Simulation summary

## bismuth indium oxide BiIn3O6 in R3, -1% biaxial strain in the (11-20) plane
MACE-MPA-0 (machine-learned potential) results
E(ε) − E(0): 1.606 meV atom⁻¹
mean in-plane normal stress in the tension-positive convention: -1.845 GPa

## ordered Cd0.5Zn0.5S0.75Se0.25 in P3m1, +3% biaxial strain in the (0001) plane
PET-OMAD-S (machine-learned potential) results
E(ε) − E(0): 12.43 meV atom⁻¹
mean in-plane normal stress in the tension-positive convention: 2.810 GPa

## diantimony trisulfide, sheet, +4.8% uniaxial strain along a shortest lattice vector
DFT (PBE) results
E(ε) − E(0): 12.84 meV atom⁻¹
in-plane uniaxial stress (+ tensile, − compressive): 3.177 N/m

## t-hafnium(IV) oxide, -1.2% uniaxial strain along [001]
AM05 results
E(ε) − E(0): 1.668 meV atom⁻¹
uniaxial tensile stress (negative in compression): -3.949 GPa

## lanthanum nickel silicide LaNi2Si in R-3m, +2.25% shear strain between [0001] and [11-20]
CHGNet 0.3.0 (machine-learned potential) results
E(ε) − E(0): 0.231 meV atom⁻¹
shear stress τ: 0.201 GPa

## ScSnGeSbSe5 in P3m1, -2% biaxial strain in the (0001) plane
DFT-LDA results
remark: doubtful: it includes the strain energy of another functional's geometry
E(ε) − E(0): -14.63 meV atom⁻¹

## zirconium beryllium silicide ZrBeSi in P63/mmc, +1.5% biaxial strain in the (10-10) plane
r2SCAN meta-GGA results
E(ε) − E(0): 6.169 meV atom⁻¹
mean in-plane normal stress in the tension-positive convention: 4.525 GPa

## NbPtS4, sheet, +4.8% biaxial strain in its plane
vdW-DF-C09 results
E(ε) − E(0): 35.58 meV atom⁻¹
avg. in-plane σ_2D (tension > 0): 3.300 N/m

## Sn3GeSi8 in Cm, -2% uniaxial strain along [010]
PET-OMAD-S (machine-learned potential) results
E(ε) − E(0): 3.007 meV atom⁻¹
uniaxial tensile stress (negative in compression): -2.102 GPa

## In3PSb2 in Imm2, -1.5% uniaxial strain along [100]
MACE-MPA-0 (machine-learned potential) results
E(ε) − E(0): 1.286 meV atom⁻¹
uniaxial tensile stress (negative in compression): -0.845 GPa

## ordered W0.5Mo0.5SSe in P-6m2, +3% biaxial strain in the (0001) plane, other dimensions held
PET-OMat-S+D3(BJ) (machine-learned potential) results
E(ε) − E(0): 25.43 meV atom⁻¹
mean in-plane normal stress in the tension-positive convention: 6.896 GPa

## ordered Mg0.5Zn0.5O in R3m, -4.5% biaxial strain in the (0001) plane
DFT (PBE) results
E(ε) − E(0): 40.79 meV atom⁻¹
mean in-plane normal stress in the tension-positive convention: -12.09 GPa